Simulation summary

LaY2MgAu4 (space group R-3m) was studied in DFT-r2SCAN (remark: metallic, and in good metals electrons carry most of the heat), where its ratio of bulk to shear moduli (K/G) equals 3.47, its speed of longitudinal sound waves equals 3.10 km/s, its transverse sound velocity equals 1.41 km/s, its mean sound velocity vm equals 1.59 km/s, its θ_Debye equals 166 K and its minimum lattice thermal conductivity equals 0.41 W/m·K.